According to HSE06+D3, a freestanding sheet of ZrSnS2Se2 in C2/m (layer count 2) has an IP of 6.69 eV.

At the SCAN+rVV10 level, ZnAs2 (zinc diarsenide) in P4_32_12 (remark: doubtful: it includes the strain energy of another functional's geometry) shows a heat of formation of -0.15 eV atom⁻¹. Measurements on ZnAs2 (P21/c) find a formation enthalpy of -7.6 kcal/mol (298 K).

According to GGA-PBEsol, LaCoGe2 in Cmcm has a DOS within ~0.2 eV of E_F of 0.589 states/eV per atom.

According to r²SCAN+SOC, the (11-20) InBP2 surface in P3m1 (5.4 Å thick layer) (remark: doubtful: it includes the strain energy of another functional's geometry) has a surface energy γ of 0.20 J m⁻².

At the HSE level, the (11-20) ordered MgS0.5Te0.5 surface in R3m (10.6 Å thick layer) shows an IP of 6.06 eV.

At the r²SCAN level, the Al_In defect (site 2 of 5) in Ag9In5 in P3m1 (doped with 20% aluminum) shows a cell length a of 3.037 Å, a c-axis lattice parameter of 34.18 Å, a doped-site bond distance d_avg, averaged over the 9 nearest neighbours of 2.943 Å and a volumetric strain based on volume per atom of -3.759 %.

According to SCAN+rVV10, the V_Br^{0} defect in Cs2RuCl5Br in I4mm (36-atom host supercell) has a DOS within ~0.4 eV of E_F of 0.335 states/eV per atom, a spin polarization ratio near the Fermi energy of -95.89 %, a net spin magnetisation per cell of 6.998 μ_B and a largest single-site spin moment (m_max) of 1.409 μ_B.

According to optPBE-vdW, the Ru_Fe defect in Ta3FeS6 in P6_322 (1 out of 4) (remark: doubtful: it includes the strain energy of another functional's geometry) has a substitution energy of 0.15 eV.

According to GAM, the V_O^{0} defect in Ca2BiTaO6 in R-3 (30-atom supercell, elemental reference states) (remark: doubtful: it includes the strain energy of another functional's geometry) has a formation energy of 3.78 eV.

According to HSE, the (11-20) surface of CsHSe in R3m (8.4 Å film) has a computed direct band gap of 3.513 eV.

At the r²SCAN level, the P_i^{0} defect in La2RuPt3P4 in P-4m2 (30-atom supercell, elemental reference states) shows a formation energy of 1.68 eV.

According to BLYP, Hf2NiSi2 in P4/mbm has a DOS within ~0.4 eV of E_F of 0.394 states/eV per atom.

At the HSE level, a slab cut parallel to the (100) plane of RuZn3 (≈7-Å-thick layer) shows a work function φ of 4.22 eV.

According to OFR2, Fe3Pt4Ni2 in C2/m has a DOS within ~0.4 eV of E_F of 0.830 states/eV per atom, a spin polarization ratio near the Fermi energy of -43.65 % and a largest single-site spin moment (m_max) of 3.141 μ_B.

According to mBEEF, Y2Pd6B in R-3m (remark: doubtful: it includes the strain energy of another functional's geometry) has a heat of formation of -0.91 eV atom⁻¹.

At the r²SCAN level, the (100) Pt3Si surface in Pnma (11.0 Å thick layer) shows a DOS within ~0.2 eV of E_F of 0.422 states/eV per atom.